Calculated properties

We ran binary-encounter-Bethe (BEB) theory on G0W0 levels//ωB97X-D3(BJ) on gaseous AsClBr2 (name: dibromochloroarsine) (remark: not checked against measurements) and found that its ionization rate constant Kiz for Maxwellian electrons at Te = 2 eV is 4.6e-16 m³/s, its ionization rate constant Kiz for Maxwellian electrons at Te = 3 eV is 3.9e-15 m³/s, its ionization rate constant Kiz for Maxwellian electrons at Te = 5 eV is 2.5e-14 m³/s and its ionization rate constant Kiz for Maxwellian electrons at Te = 10 eV is 1.2e-13 m³/s.
When gaseous MoCl5(thf) (name: pentachloro(tetrahydrofuran)molybdenum) is calculated with binary-encounter-Bethe (BEB) theory on G0W0 levels//ωB97X-D3(BJ) (remark: not checked against measurements), the ionization rate constant Kiz for Maxwellian electrons at Te = 2 eV is 8.1e-16 m³/s, the ionization rate constant Kiz for Maxwellian electrons at Te = 3 eV is 7.1e-15 m³/s, the ionization rate constant Kiz for Maxwellian electrons at Te = 5 eV is 4.8e-14 m³/s and the ionization rate constant Kiz for Maxwellian electrons at Te = 10 eV is 2.5e-13 m³/s.
When gaseous InMe3(NH3) (name: amminetrimethylindium) is calculated with binary-encounter-Bethe (BEB) theory on G0W0 levels//ωB97X-D3(BJ) (remark: not checked against measurements), the ionization rate constant Kiz for Maxwellian electrons at Te = 2 eV is 7.3e-16 m³/s, the ionization rate constant Kiz for Maxwellian electrons at Te = 3 eV is 5e-15 m³/s, the ionization rate constant Kiz for Maxwellian electrons at Te = 5 eV is 2.9e-14 m³/s and the ionization rate constant Kiz for Maxwellian electrons at Te = 10 eV is 1.4e-13 m³/s.
When gaseous RuClBr3 (name: tribromochlororuthenium) is calculated with binary-encounter-Bethe (BEB) theory on G0W0 levels//ωB97X-D3(BJ) (remark: not checked against measurements), the ionization rate constant Kiz for Maxwellian electrons at Te = 2 eV is 6.8e-16 m³/s, the ionization rate constant Kiz for Maxwellian electrons at Te = 3 eV is 5.5e-15 m³/s, the ionization rate constant Kiz for Maxwellian electrons at Te = 5 eV is 3.5e-14 m³/s and the ionization rate constant Kiz for Maxwellian electrons at Te = 10 eV is 1.7e-13 m³/s.